DFT results

gas-phase reaction GeCl2(SMe2) → GeCl2 + Me2S | PBE0-D3(BJ) | length of the Ge-S bond to the dissociating ligand before dissociation: 2.576 Å | sum of Wiberg-Mayer bond orders to the leaving ligand: 0.55 | relaxed bond stiffness (inverse compliance) of the bond being cleaved: 51 N/m | atoms-in-molecules (AIM) charge on the leaving ligand in the reactant: 0.19 e | electronic dissociation energy to unrelaxed fragments: 99 kJ/mol